Calculated properties

When hexagonal Si2Ti (P6_222, hexagonal) (C40-type structure, tensile axis [2-1-10], uniaxial stress state) is calculated with DFT (r2SCAN), the separation of the neighboring silicon atoms pulled apart most under tensile loading to 12.5% strain is 3.149 angstrom, the separation of the neighboring silicon atoms pulled apart most under tensile loading to 15% strain is 3.296 angstrom and the separation of the neighboring silicon atoms pulled apart most under tensile loading to 17.5% strain is 3.451 angstrom.
We ran DFT (r2SCAN) on NiSi2 (Fm-3m) (fluorite-type structure, in shear on (111) along [11-2], other stresses relaxed) and found that its interatomic distance of the Si-Si neighbours stretched most by the load at 0% strain in shear is 2.692 angstrom, its interatomic distance of the Si-Si neighbours stretched most by the load at 1.4% strain in shear is 2.705 angstrom, its interatomic distance of the Si-Si neighbours stretched most by the load at 3.5% strain in shear is 2.725 angstrom, its interatomic distance of the Si-Si neighbours stretched most by the load at 7% strain in shear is 2.756 angstrom, its interatomic distance of the Si-Si neighbours stretched most by the load at 10.5% strain in shear is 2.787 angstrom and its interatomic distance of the Si-Si neighbours stretched most by the load at 14% strain in shear is 2.821 angstrom.